One H2 molecule in amorphous silicon nitride with excess silicon and 13 at.% incorporated H (SiN:H, simulated as Si52N56H16) (at one cell's bottleneck, centred 1.35 Å from the nearest atom of the undisturbed glass, closest contact H to H 1.55 Å) was studied in r2SCAN on r2SCAN+rVV10 geometries (remark: not checked against measurements; the glass is a bond-switching model; what the saddle joins is unconfirmed; a lower path may be missing; the top is approximate, as no saddle converged), where its energy barrier for permeation from the gas phase to the highest saddle point on the most favourable path through the glass equals 2.23 eV and its diffusion barrier (highest point on the lowest-barrier path through the glass, relative to the lowest-energy site) equals 2.21 eV.
Within PBE0-D3(BJ) on r2SCAN+rVV10 geometries, one H2O molecule in GeSe2 in non-crystalline form (at one cell's bottleneck, centred 1.84 Å from the nearest atom of the undisturbed glass, closest contact H to Se 2.30 Å) (remark: not checked against measurements; a learned potential made the glass; a lower path may be missing) is found to have an energy barrier for permeation from the gas phase to the highest saddle point on the most favourable path through the glass of -0.03 eV and a diffusion barrier (highest point on the lowest-barrier path through the glass, relative to the lowest-energy site) of 0.47 eV.